Q: What does RPBE give for W impurity at the Σ5 (310)[001] symmetric tilt grain boundary in face-centered cubic Rh (Γ = 1/0.91 atoms/nm²) (remark: the same calculation in r2SCAN missed its lab check)?
A: The E_seg at the most favorable segregation site, relative to a substitutional site in bulk Rh (negative if bound) is -0.20 eV.